First-principles data

The W-H pair (W on Cu's site and interstitial H) in Cu (Fm-3m) (108-site supercell, 1.81 Å apart, sharing 3 host neighbours, H beside 3 Cu) was studied in DFT (r2SCAN), where its shortest H-Cu distance equals 1.65 Å.